Simulation summary

cubic zirconium nitride (Fm3̄m, #225), Re at an interstitial site (Reᵢ) / PBEsol on r2SCAN geometries (remark: not checked against measurements) / dissolution energy of Re, referenced to bulk Re 10.22 eV
hexagonal layered BeO with the atomic layers fixed flat, variable-cell relaxation to zero stress / DFT-LDA (remark: not checked against measurements) / energy relative to the wurtzite phase 335.1 meV per formula unit
zincblende zinc selenide, substitutional Ge impurity at the Zn site (GeZn), spin-polarized, total moment 0 μB at charge state +2 and 1 μB at charge state +1 / HISS + one-dimensional multiphonon theory with HSE06 coupling (remark: other routes probably dominate; depends on where the coupling is taken; such values missed their lab check badly, and real capture can be far faster) / hole capture cross-section σp at 300 K via direct multiphonon emission, defect charge q = +1 before capture 6.5e-24 cm²
the reaction Al(CH3CH(CH2)CH3)2(Cp)* → Al(CH3CH(CH2)CH3)2* + (Cp)* on Al/Co-terminated CoAl(110) / harmonic transition-state theory on RPBE//rev-vdW-DF2 (remark: an adsorbate's ring lies on the surface, and has nearly left its metal; the barrier may be too low, as DFT didn't follow the whole path) / log10 of the forward rate coefficient in s⁻¹ at 200 °C 12.6 / log10 of the forward rate coefficient in s⁻¹ at 300 °C 12.8 / log10 of the forward rate coefficient in s⁻¹ at 400 °C 13.0
interstitial H in amorphous In2O3 (in cells of 150 atoms), 150-atom model no. 5 / HSE06 + transition-state theory with r2SCAN prefactors (remark: a learned potential made the glass; the activation energy is too high, to judge by measurements on In-Ga-Zn oxides) / base-10 logarithm of the defect diffusivity in cm²/s at 100 °C in the +1 charge state -16.7 / base-10 logarithm of the defect diffusivity in cm²/s at 200 °C in the +1 charge state -13.2 / base-10 logarithm of the defect diffusivity in cm²/s at 300 °C in the +1 charge state -11.0 / base-10 logarithm of the defect diffusivity in cm²/s at 400 °C in the +1 charge state -9.5
the gas-phase protolysis TiCl4 + HBr → TiBrCl3 + HCl / ωB97X-D3(BJ) / interatomic distance R(Ti-Br) of the newly created bond in the first product 2.30 Å / Mayer bond order (MBO) of the newly formed Ti–Br bond in the first product 1.21 / Hirshfeld charge q(Ti) in the first product 0.39 e / H-Cl distance (new bond, second product) 1.28 Å / Mayer bond order between the newly bonded H and Cl atoms in the second product 0.99
CoCl₂(101̄4) carrying one additional CoCl₂ formula unit, reaction Co* + 2 Cl* + CH3OH(g) → CoCl(OCH3)(g) + HCl(g) at the added Co atom (originally bonded to 4 Cl), A = 1.49 nm² per surface cell / r2SCAN+rVV10 (remark: this method missed its lab check on which materials etch) / total reaction energy per atom removed 2.04 eV
fluorinated monoclinic ZrO₂(1̄11) surface at a F coverage of 18.0 nm⁻², reaction Zr* + 4 F* + TMEDA(g) → Zr vacancy + ZrF4(TMEDA)(g) (TMEDA = tetramethylethylenediamine) at a top Zr atom (originally bonded to 6 F; already out on the surface, 6.4 Å from its lattice site), for a reconstructed variant of the surface, lateral cell area 1.33 nm² / r2SCAN+rVV10 (remark: not checked against measurements; the surface has many rebuilt forms, and lower ones may exist; the surface is metastable, as it has a lower form) / total reaction energy per atom removed 0.49 eV
β-silicon nitride, substitutional Nb impurity at the Si site (NbSi), charge 0, spin 1/2, about Cs symmetry, nucleus: Nb with 5 N at 1.94 to 2.76 Å, part of the defect and with the most spin / PBEsol on HSE06 geometries (remark: not checked against measurements) / ⁹³Nb NQCC -61.2 MHz
ZrO₂, tetragonal, S.G. P42/nmc, cation sites 3.12% Sr and 6.25% Nb, zero stress, one Zr₂₉Nb₂SrO₆₄ special quasirandom structure (SQS) / HSE06 on r2SCAN+rVV10 geometries (remark: not checked against measurements) / theoretical electronic band gap (counting any defect levels) 4.98 eV
Si(100)-(2×1), with one H on each dimer atom, one impact of a neutral 25 eV Ne atom, incident along the normal, on a line that passes 1.92 Å from Si 1.2 Å below the top and 0.14 Å from Si 2.5 Å below the top, slab at 0 K, depths below the host's highest atom, negative above it / r2SCAN molecular dynamics (remark: the slab is thin for this impact; one trajectory, not a mean) / projectile depth after 0.8 fs -2.32 Å / projectile depth after 5 fs -1.67 Å / projectile depth after 9.2 fs -1.02 Å / projectile depth after 13.5 fs -0.37 Å / projectile depth after 17.8 fs 0.28 Å / projectile depth after 22.4 fs 0.92 Å
Sn 2-mer on monolayer hexagonal BN, most stable structure located, not reacted with the substrate / DFT (PBEsol) (remark: the same calculation in r2SCAN+rVV10 missed its lab check; the program warned about an electronic state) / binding energy per atom relative to free atoms (positive = bound) 1.50 eV
the reaction Si2Cl6* → 2 SiCl3* on Si-terminated C54-TiSi2(111) precovered with 3.7 N(CH3)2 per nm², 1.36 nm² cell / harmonic transition-state theory on optB88-vdW//rev-vdW-DF2 (remark: the same calculation in rev-vdW-DF2 missed its lab check on clean surfaces' barriers; only an estimate, as no saddle converged; may be too fast, as any rise to the separated fragments isn't counted) / log10 of the forward rate coefficient in s⁻¹ at 200 °C -4.1 / log10 of the forward rate coefficient in s⁻¹ at 300 °C -0.8 / log10 of the forward rate coefficient in s⁻¹ at 400 °C 1.5 / log10 of the reactive sticking coefficient at 300 °C, neglecting site blocking by the layer -12.1
reaction Ir(EtCp)(CO)2* → Ir(EtCp)(CO)* + CO* on Ir(111) precovered with 5.6 NH per nm², lateral cell area: 1.61 nm² / harmonic transition-state theory on optB88-vdW//rev-vdW-DF2 (remark: the same calculation in rev-vdW-DF2 missed its lab check on clean surfaces' barriers; the layer has a lower arrangement that the search missed; the barrier may be too high, as the path starts above the reactants' lowest state; the layer rearranges into a higher form than its reference, and a lower one may exist; the search may have missed a lower arrangement of the layer; may be too fast, as any rise to the separated fragments isn't counted) / log10 of the reactive sticking coefficient at 300 °C, neglecting site blocking by the layer 0.0
boron phosphide layer on MoSSe (S bottom, Mo middle, Se top) in AbA Ba stacking, site order bottom to top, uppercase = anion, coherently strained layers / DFT-LDA (remark: not checked against measurements) / vdW gap d_vdW (atomic plane to atomic plane) 3.452 Å / ΔV (top vacuum − bottom vacuum) 830.1 mV / interlayer shear phonon frequency with the layers treated as rigid 13.4 1/cm / rigid-layer breathing mode frequency 51.0 1/cm
cubic molybdenum (Im3̄m, #229), pair of substitutional Ti and Cl atoms on the Mo sublattice, supercell, N_sites = 108 / r2SCAN meta-GGA (remark: this method missed its lab check on indium's pairs in Cu and Ag) / binding energy of the lowest-energy configuration found (positive = attractive) 0.232 eV
an O vacancy near the interface of monoclinic HfO2(001) on amorphous SiO2, 2.6 Å into the monoclinic HfO2 from interface 2, total charge +1, reaction: H in the O vacancy → the vacancy + H on a nearby anion / HISS + transition-state theory with a kT/h prefactor (remark: one path at one site in one model; not checked against measurements) / base-10 logarithm of the zero-point-corrected forward rate in s⁻¹ at 125 °C -33.7 / base-10 logarithm of the zero-point-corrected forward rate in s⁻¹ at 400 °C -14.4 / log10(k_reverse [s⁻¹]) at 125 °C, incl. ZPE 7.7 / log10(k_reverse [s⁻¹]) at 400 °C, incl. ZPE 10.0
amorphous oxide with a metal composition of In:Ga:Zn = 3:1:2, O atom (bonded to 1 In and 2 Ga; 2.80 Å from the defect) at an O vacancy holding two H (charge 0; as two H on metals; the missing O was bonded to 2 In, 1 Ga and 1 Zn; nearest metals In at 2.0 Å, In at 2.2 Å, Ga at 2.3 Å, Zn at 2.8 Å and Ga at 3.3 Å) / r2SCAN meta-GGA (remark: such values missed their lab check; a learned potential made the glass; includes a lasting rearrangement of the glass) / ¹⁷O quadrupolar coupling constant C_Q 5.35 MHz / EFG asymmetry parameter η 0.53
amorphous oxide with a metal composition of In:Ga:Zn = 4:1:1, O atom (bonded to 3 In; 3.11 Å from the defect) at an O vacancy holding one H (charge +1; as H on metal; the missing O was bonded to 4 In; nearest metals In at 2.1 Å, In at 2.2 Å, In at 2.3 Å, In at 2.8 Å and In at 3.8 Å) / HSE06 on r2SCAN geometries (remark: such values missed their lab check; a learned potential made the glass) / ¹⁷O quadrupolar coupling constant C_Q 4.79 MHz
amorphous oxide with a metal composition of In:Ga:Zn = 1:4:1, Ga atom (bonded to 5 O at 1.83 to 2.18 Å), quenched sample no. 7, free of defects / HSE06 on r2SCAN geometries (remark: such values missed their lab check; a learned potential made the glass) / ⁷¹Ga QCC (C_Q) -33.2 MHz
second intermediate in the aqueous oxidation of the Si-Si bond of SiF3-SiH2F (a cluster model of silicon) by H2O2, 3 further explicit waters, etchant at 1 mol/L, multistep oxidation; at this point: with the bond whole / B3LYP-D4/C-PCM / length of the Si–Si bond to the leaving group 2.358 Å
F-loss channel forming Ta(SiH₃)F₃⁻ in DEA to gaseous Ta(SiH₃)F₄ / CCSD(T)//ωB97X-D3(BJ) (remark: not checked against measurements) / reaction threshold energy from thermochemistry at 0 K 4.42 eV
freestanding SnO₂ thin film with (001) surfaces and 6 cation layers derived from the orthorhombic α-PbO₂-type structure (Pbcn), orientation referred to a 4.7 Å × 5.7 Å × 5.2 Å cell, 2×1 periodic cell, after adsorption of 3 HF per 54 Å² on each face / r2SCAN+rVV10 (remark: not checked against measurements; sensitive to the arrangement of H) / magnitude of the vacuum potential step across the slab 0.00 eV / ionisation energy change ΔIE from the bare film (bulk band-edge reference, two-face average) 0.67 eV
an O vacancy near the interface of HfO2/SiO2 on Si(001), 2.3 Å into the amorphous SiO2 from interface 3, the second interface of SiO2 with HfO2, at a site bonded to 2 Si / r2SCAN meta-GGA (remark: one site in one model; one charge is only metastable; includes a wider rearrangement of the stack; not converged with the cell's size; the same calculation in HSE06 missed its lab check) / thermodynamic charge-state transition energy (+2/0) from the top of the silicon valence band -0.37 eV
aqueous cleavage of the Al-O bond of [Al(OH)3-OSi(OH)3]⁻ (a cluster model of a silicate of Al) by HF with H3O⁺, 1 M pre-complexed etchant, +3 explicit H2O, new metal-ligand bond forms first / PBE0-D3(BJ)/SMD//B3LYP-D4 (remark: this method missed its lab check; includes the metal's uptake of water; the metal may hold too few waters; forms with a further bridge, which can be much lower, were left out) / reactant-complex free energy at 25 °C, referenced to the free reactants -41.4 kJ/mol
α-aluminum oxide, substitutional N impurity at the O site complexed with a substitutional Ga impurity at the Al site (NO–GaAl), charge 0, spin 1/2, about C1 symmetry, nucleus: N with 1 Ga at 1.89 Å and 3 Al at 1.89 to 2.03 Å, part of the defect and with the most spin / r2SCAN on HSE06 geometries (remark: in a test radical the isotropic part was over 25% off the all-electron value) / ¹⁴N isotropic hyperfine coupling constant 45.5 MHz / ¹⁴N anisotropic hyperfine constant b (A∥ = a + 2b) 38.2 MHz
SiF₄ adsorbed on Si-terminated NbSi₂(101̄2) precovered with 5.2 Cl per nm², lateral cell area: 1.53 nm² / rev-vdW-DF2 / maximum F-Si bond length within the adsorbate 1.58 Å
wurtzite Zn₀.₆₇Mg₀.₃₃O:Sc with 4.17% cation-site substitution and 2.08% of cation sites vacant for charge compensation, stress-free, single Zn₂₉Mg₁₆Sc₂O₄₈ special quasirandom structure, collective polarization reversal through the hexagonal-BN-like intermediate / HSE06 on r2SCAN+rVV10 geometries / theoretical electronic band gap (at the transition state) 3.39 eV
cubic calcium fluoride, substitutional Au impurity at the Ca site (AuCa), Δμi = 0 for all elements, relative to the elemental phases / r2SCAN with HSE06 band edges (remark: not checked against measurements) / defect formation energy at mid-gap 10.20 eV / stable charge state q at midgap EF -1 e
an extra O atom in amorphous NbN, mean over cells, without zero-point energy / RPBE on rescaled r2SCAN geometries (remark: not checked against measurements; a cell of the glass isn't fully settled; the settled glass's own saddles weren't calculated, which makes the barrier unsure; for H in metallic glasses such barriers are mostly above the measured ones; a learned potential made the glass) / overall activation barrier per atom for permeation from triplet O₂ in the gas phase -0.83 eV
clean Cu(111) surface, C atom (bonded to 2 H, N and C; one of 2 alike) of intact adsorbed trimethyl(pyrrolidino)silane, adsorbate coverage of 0.67 per nm² / PBEsol ΔSCF on r2SCAN+rVV10 geometries (remark: its lab check passed, but had no case like this) / binding energy of the C 1s photoemission line (zero at the Fermi level, calibrated using one measured line) 285.34 eV
SiO₂ on a Si(001) substrate (model #3), Si dangling bond (backed by three Si, a centre of the Pb family) with Al in place of the Si near the interface, at a depth of 0.9 Å in the Si from interface 1 / HISS (remark: one site in one model; one charge is only metastable; the same calculation in HSE06 missed its lab check) / thermodynamic charge-state transition energy (0/-1) from the top of the silicon valence band 1.76 eV